amorphous InGaZnO4, O atom (bonded to 2 In, 1 Ga and 1 Zn; 3.47 Å from the defect) at interstitial H (charge -1; as a hydroxyl; nearest metals Zn at 2.2 Å, Zn at 2.3 Å, Ga at 2.4 Å, In at 2.7 Å and In at 3.0 Å)
functional: r2SCAN
remark: such values missed their lab check; a learned potential made the glass; it may ionize in a larger cell; metals trap two of the electrons, and in HSE06 such forms are almost never as stable as charge +1; includes a lasting rearrangement of the glass
¹⁷O NMR quadrupolar coupling parameter C_Q: -3.59 MHz
ηQ: 0.69